Calculated properties

With PBEsol at r2SCAN's lattice, we obtain for a complex of Ge replacing Y and Al replacing Y in C-type Y2O3 (charge state -1, C1 symmetry) a mean separation of the defect's aluminum atom from 3 neighbouring oxygen atoms of 1.844 Å.